## rhombohedral TaNbCN (#160)
PET-OMat-S (machine-learned potential) results
formation energy: -0.82 eV/atom